First-principles data

Task: estimate the LAK on r²SCAN geometries result for an H atom (of a hydroxyl; nearest O at 0.968 and 2.53 Å; its O has In at 2.06 Å (which has 4 O), In at 2.30 Å (5 O)) at interstitial H (charge +1; as a hydroxyl; nearest metals In at 2.6 Å, In at 2.6 Å, Zn at 3.7 Å, Zn at 3.7 Å and Zn at 3.8 Å) in amorphous InGaZnO4 of low density (4.75 g/cm³) (remark: such values missed their lab check, which had only other elements; a learned potential made the glass).
Answer: quadrupolar coupling C_Q(²H) 0.298 MHz and quadrupolar asymmetry parameter ηQ 0.10